LaBrI2 (Cmcm) (+3% biaxial strain in the (010) plane) was studied in HSE06+D3, where its longest I–neighbour distance in the first coordination sphere equals 3.514 Å and its lattice strain perpendicular to the (010) planes equals -1.768 %.
Hg2AsI2 (P-1) (at 6 GPa) was studied in r²SCAN+D3(BJ), where its longest I–neighbour distance in the first coordination sphere equals 2.747 Å and its relative change in volume ΔV/V_0 equals -17.72 %.
Within HSE06+D3, monoclinic GaCl2I (No. 12) (pressurized to 4.5 GPa) is found to have a longest I–neighbour distance in the first coordination sphere of 2.443 Å and a relative change in volume ΔV/V_0 of -27.61 %.
MoOBr2I2 (C2/m) (-0.75% biaxial strain in the (001) plane) was studied in r²SCAN+rVV10, where its longest I–neighbour distance in the first coordination sphere equals 2.716 Å and its lattice strain perpendicular to the (001) planes equals 0.328 %.
Within r²SCAN+D3(BJ), Sr2SnI6 (C2/m) (-1.5% biaxial strain in the (001) plane) is found to have a longest I–neighbour distance in the first coordination sphere of 3.278 Å and a lattice strain perpendicular to the (001) planes of 1.547 %.
Within rVV10, monoclinic iodine (I) (No. 13) (+2% biaxial strain parallel to (001)) is found to have a longest I–neighbour distance in the first coordination sphere of 3.003 Å and a lattice strain perpendicular to the (001) planes of -2.374 %.
Within HSE06+D3, orthorhombic YSeI (No. 59) (-2% biaxial strain parallel to (001)) is found to have a longest I–neighbour distance in the first coordination sphere of 3.016 Å and a lattice strain perpendicular to the (001) planes of 2.758 %.
Within HSE06+D3, monoclinic SrCaI4 (No. 10) (+1% biaxial strain parallel to (100)) is found to have a longest I–neighbour distance in the first coordination sphere of 3.292 Å and a lattice strain perpendicular to the (100) planes of -0.900 %.